Simulation summary

At the r²SCAN+rVV10 level, a 6-atom Al cluster on TiN(111), with a full layer of F in the places of the next N (remark: an idealized termination; this method missed its lab check; reactions weren't searched for, so a lower one may exist) shows an energy of the surface-bond-breaking configuration relative to the lowest-energy intact configuration of -3.53 eV.

According to r²SCAN+rVV10, Ti_3 cluster on the clean m-HfO2(-111) surface (remark: this method missed its lab check; reactions weren't searched for, so a lower one may exist) has an energy of the surface-bond-breaking configuration relative to the lowest-energy intact configuration of 0.07 eV.